DFT results

[r2SCAN+rVV10] cubic CdS(110) on a GeS(001) substrate: W_sep = 0.300 J m-2, minimum interfacial distance = 2.59 Å, interface dipole = 0.121 eV
[r2SCAN+rVV10] Pmmn Cu3Sn(001) on Pm-3m SrMg(100), fit 2: W_sep = 1.99 J m-2, minimum interfacial distance = 2.58 Å, Φ(Cu3Sn) − Φ(SrMg) = 1.21 eV
[r2SCAN+rVV10] SiB3(010) on a CuGaSe2(101) substrate: W_sep = 1.74 J m-2, minimum interfacial distance = 2.07 Å, interface dipole = 0.712 eV
[r2SCAN+rVV10] hexagonal La(0001) on an Ir2Si(001) substrate: W_sep = 3.91 J m-2, minimum interfacial distance = 2.69 Å, Φ(La) − Φ(Ir2Si) = -1.69 eV
[r2SCAN+rVV10] InGaN2(110) [wurtzite (10-10)] on a Cu2CdSiSe4(110) substrate: W_sep = 0.834 J m-2, minimum interfacial distance = 1.88 Å, interface dipole = 0.118 eV
[r2SCAN+rVV10] P-6m2 WC(10-10) on Cmcm ScGe2(010): W_sep = 3.16 J m-2, minimum interfacial distance = 1.96 Å, Φ(WC) − Φ(ScGe2) = 0.445 eV
[r2SCAN+rVV10] BaTiF6(11-20) on a GeSb2Te4(0001) substrate: W_sep = 0.193 J m-2, minimum interfacial distance = 3.07 Å, interface dipole = 0.0988 eV
[r2SCAN+rVV10] In(001) on a LuIr2(100) substrate: W_sep = 2.75 J m-2, minimum interfacial distance = 2.66 Å, Φ(In) − Φ(LuIr2) = -0.813 eV